Computed values

Q: What does r2SCAN+rVV10 give for monoclinic LaWB4 (space group #10)?
A: The net spin moment is 0.00 μB per atom.

Task: estimate the r2SCAN+rVV10 result for monoclinic Pb4MgSe5 (space group #12).
Answer: net spin moment 0.00 μB per atom

Q: What does r2SCANh give for PbCu16Zn8Ge7S32 (space group P-4)?
A: The net spin moment is 0.00 μB per atom.

Q: What does r2SCAN give for orthorhombic HfTiV2Si2 (space group #51)?
A: The net spin moment is 0.00 μB per atom.

Q: What does HSEsol give for Mg3Zn8InTe12 (space group P1)?
A: The net spin moment is 0.00 μB per atom.

Q: What does r2SCAN+rVV10 give for orthorhombic SrCuSbSeS2 (space group #31)?
A: The net spin moment is 0.00 μB per atom.

Task: estimate the PBEsol result for tetragonal VW4Ge2Si (space group #140).
Answer: net spin moment 0.00 μB per atom

Task: estimate the r2SCAN result for hexagonal LaAl2 (lanthanum dialuminide) (space group #194).
Answer: net spin moment 0.00 μB per atom

Q: What does r2SCAN+rVV10 give for monoclinic PdGaTe4 (space group #10)?
A: The net spin moment is 0.00 μB per atom.

Q: What does r2SCAN give for orthorhombic WCoRu2 (space group #63)?
A: The net spin moment is 0.00 μB per atom.

Q: What does r2SCAN+rVV10 give for tetragonal Sr2ScGaSiO3 (space group #129)?
A: The net spin moment is 0.00 μB per atom.

Q: What does r2SCAN+rVV10 give for Hg2SeS (space group P-4m2)?
A: The net spin moment is 0.00 μB per atom.

Q: What does r2SCAN+rVV10 give for trigonal Ag3InF6 (space group #163)?
A: The net spin moment is 0.00 μB per atom.

Task: estimate the r2SCAN result for hexagonal Mg16Hf15CrB64 (space group #191) (remark: the magnetic order is undecided).
Answer: net spin moment 0.01 μB per atom

Task: estimate the r2SCANh result for monoclinic Y8Al16PN23 (space group #6).
Answer: net spin moment 0.00 μB per atom

Task: estimate the r2SCAN result for Sc6Ta3C8Br (space group P-3m1).
Answer: net spin moment 0.00 μB per atom